Within r²SCAN+rVV10, wurtzite beryllium selenide (101̄0) in P6₃mc (against: CdTe) is found to have an ionisation potential from a semi-local functional of 6.11 eV and an electron affinity (semilocal DFT) of 2.47 eV. Within DFT (r2SCAN), Sc₂WO₆ in C2/c is found to have a formation energy from the elements of -3.13 eV per atom. Within DFT (r2SCAN), PbTa₂S₄ (100) in Pmc2₁ (remark: on (100), nearest to Pb and S) is found to have a dissociative adsorption barrier of gas-phase H₂ (r2SCAN) of 1.13 eV and an energy of the H₂ dissociation transition state with the r2SCAN functional of 1.13 eV. Within DFT (r2SCAN), In₃Hf₆N₄ in R3m is found to have a formation energy from the elements of -1.23 eV per atom. ZrPd₂ (112) in I4/mmm was studied in DFT (r2SCAN), where its surface energy per unit area equals 1.73 J m⁻². CaGa₄O₇ (311̄) in C2/c was studied in DFT (r2SCAN), where its surface energy per unit area equals 1.12 J m⁻². Within r²SCAN+rVV10, silver metagermanate (Ag₂GeO₃) in Cmc2₁ is found to have a formation energy from the elements of -0.97 eV per atom. Within DFT (r2SCAN), CaYNi₄ in R3̄m is found to have a crystallographic density D_x of 6.68 g/cm³, an energy relative to competing phases of 27 meV atom⁻¹, a cohesive energy per atom of 4.38 eV per atom and a DOS at E_F of 0.97 per eV per atom. The (001) surface of PbP2O7 in P-1 was studied in band alignment in G0W0 (on r²SCAN's bands), where its G₀W₀ ionisation potential (IP) equals 10.27 eV and its electron affinity χ of the lowest-energy surface from G_0W_0 equals 5.22 eV. Ir₂Zn₂B in P4/mbm was studied in DFT-PBEsol, where its crystallographic density D_x equals 13.27 g/cm³, its energy relative to competing phases equals 56 meV atom⁻¹ and its DOS at E_F equals 0.40 per eV per atom. Within HSEsol, Cu₁₆Cd₈ThSi₇Te₃₂ in P4̄2m is found to have a formation energy from the elements of -0.31 eV per atom. Within DFT (r2SCAN), Ti₁₂Rh₈Au₅ (001) in I4/mmm (slab: large) is found to have a r2SCAN-calculated hydrogen adsorption energy ΔE_H of 0.36 eV. Sc₄Hf₃O₁₂ in P1̄ was studied in DFT (r2SCAN), where its bulk modulus B equals 197 GPa. Li₃Ga₃N₄ in R3m was studied in hybrid DFT (HSE06), where its formation energy from the elements equals -0.48 eV per atom. Within r²SCAN+rVV10, CsKC₈ (0001) in P3̄m1 is found to have a vacuum work function of 2.35 eV. Within hybrid DFT (HSE06), STAS (Sr₃Al₃TaSi₂O₁₄) is found to have a theoretical E_g^dir of 6.47 eV, a crystallographic density D_x of 4.54 g/cm³ and an energy relative to competing phases of -9 meV atom⁻¹. Within r²SCAN+U, CoTi₂O₂(PO₄)₂ in P2₁/c (remark: the magnetic order is undecided) is found to have a largest local moment of 2.62 μB, a magnetization of 0.20 T and a magnetic energy difference ΔE = E_other − E_FM (lowest-energy other order) of 0.0 meV per magnetic atom. Within r²SCAN+U, KAg₂₃Ni₇InF₄₈ in P1̄ is found to have a shear modulus μ of 15 GPa and a Young's modulus of elasticity of 41 GPa. Ba₅O₄ (101) in I4/m was studied in DFT (r2SCAN), where its vacuum work function equals 2.45 eV. Cs₆Ga₁₃Ge₁₃As₈ in F4̄3m was studied in r²SCAN+rVV10, where its atomic volume equals 24.3 Å3/atom. CoPtGe₂ in Pmn2₁ was studied in DFT (r2SCAN), where its magnetic moment equals 0.00 Bohr magnetons per atom. Within DFT (r2SCAN), Cr₁₁FeSi₂₄ in C222 is found to have an atomic volume of 11.6 Å3/atom. Zr₆Pd₂Hg (109) in I4/mmm was studied in DFT (r2SCAN), where its surface energy per unit area equals 1.56 J m⁻². CsLaY₂F₁₀ in I4/mmm was studied in r²SCAN+rVV10, where its crystallographic density D_x equals 5.09 g/cm³, its energy relative to competing phases equals 10 meV atom⁻¹ and its cohesive energy per atom equals 5.95 eV per atom. V₂O₃(SO₄)₂ in P2₁/c was studied in DFT (r2SCAN), where its shear modulus μ equals 24 GPa and its Young's modulus of elasticity equals 62 GPa. Within r²SCAN+rVV10, SnICl (210) in Pca2₁ is found to have a surface energy per unit area of 0.19 J m⁻². Within DFT (r2SCAN), Ba2Nb4O7 in P4/mmm is found to have a crystallographic density D_x of 6.66 g/cm³, an energy relative to competing phases of 73 meV atom⁻¹, a cohesive energy per atom of 6.50 eV per atom and a DOS at E_F of 0.20 per eV per atom. TiNbCuZnGa₄ (113) in P4/mmm was studied in DFT (r2SCAN), where its vacuum work function equals 4.34 eV. Within DFT (r2SCAN), HoOs₃B₂ in P6/mmm (remark: 4f moments left out) is found to have a magnetic moment of 0.00 Bohr magnetons per atom. Ca₄Ta₂O₉ in P3̄c1 was studied in G₀W₀@r²SCAN, where its theoretical fundamental band gap from G₀W₀ equals 7.04 eV. Within DFT (r2SCAN), LaMgAl₃C₂N₂ in C2/m is found to have an atomic volume of 12.6 Å3/atom. Within DFT (r2SCAN), Al3BC in P63/mmc is found to have a formation energy from the elements of -0.19 eV per atom.